First-principles data

clean Co(0001) surface, surface Co atom (bonded to H and 9 Co, and to S of the adsorbate; 0.1 Å above the adsorbate-free surface's top heavy atom) beside reacted BuSH (split into C4H9S (on Co) and H (on Co)), θ = 1.19 nm⁻² by RPBE ΔSCF on r2SCAN+rVV10 geometries (remark: its lab check passed, but had no case like this; other products may be lower; about the mean of a spin-split line) => core-level Co 2p3/2 binding-energy shift (relative to the substrate's own line) -0.12 eV